1. PdW8 (I4/mmm): OFR2 cell volume per atom 15.7 Å^3/atom
2. HgCd4S2Se3 (R3m): PET-OMat-S (machine-learned potential) cell volume per atom 28.5 Å^3/atom
3. MgCa3N (Pm-3m): DFT-r2SCAN formation energy per atom -0.50 eV atom⁻¹
4. Ca2Rh3 (Immm): WC near-Fermi-level density of states (DOS, window half-width ≈ 0.2 eV) 1.207 states/eV per atom, spin polarization near the Fermi level -12.56 %, largest on-site spin moment 0.249 μ_B